MnNi6Ta in P4/mmm, #123 | rVV10 | DOS near E_F (about ±0.2 eV): 0.465 states/eV per atom | spin polarisation in the vicinity of the Fermi level: 19.43 % | isotropic shear modulus μ (Hill approximation): 93.68 GPa | E_Hill: 242.3 GPa | elastic tensor component C11: 340.6 GPa | elastic tensor component C12: 90.86 GPa